Computed values

| formula | symmetry | case | theory | remark | highest optical phonon frequency at Γ [1/cm] |
|---|---|---|---|---|---|
| Ta4Pt3 | P6/mmm | - | PBEsol | without LO-TO splitting | 287 |
| InZnPt2Sr | I-4m2 | - | PET-OMAD-S (machine-learned potential) | without LO-TO splitting | 172 |
| Mg2Hg2SSe3 | P3m1 | -2% biaxial strain in the (10-10) plane | HSE06 | without LO-TO splitting | 355 |
| Cu4W | I4/m | - | HSE06 | without LO-TO splitting | 238 |
| cadmium orthogermanate (Cd2GeO4) | C2/m | on the lattice of Cd2SnO4 | PBEsol | without LO-TO splitting | 613 |
| BaSb2O6 | Pbam | - | HISS | without LO-TO splitting | 833 |
| ZnSr2O2Br2 | C2/m | - | PBEsol | without LO-TO splitting | 687 |
| ordered Cs0.5Rb0.5CuBr0.5Cl1.5 | Cm | - | r2SCAN | without LO-TO splitting | 237 |
| Al2CuAgO4 | P-6m2 | +0.5% biaxial strain in the (0001) plane | r2SCAN | without LO-TO splitting | 829 |
| TaNb3Mo4 | Pmmm | +1.6% uniaxial strain along [010] | HSE06 | without LO-TO splitting | 258 |
| Pt8W | I4/mmm | - | PET-OMat-S (machine-learned potential) | without LO-TO splitting | 173 |
| Mn3Nb2Si | R-3m | - | PBEsol | without LO-TO splitting | 494 |
| BiNa2Cs | Pmmn | -1.5% uniaxial strain along [010] | MACE-MPA-0 (machine-learned potential) | without LO-TO splitting | 170 |
| CdPb3Se4 | C2/m | - | HSE06 | without LO-TO splitting | 152 |
| AgPt6Sb | Fm-3m | - | r2SCAN | without LO-TO splitting | 194 |
| ordered Mg0.25Cd0.75S | R3m | -3% biaxial strain in the (10-10) plane | HISS | without LO-TO splitting | 390 |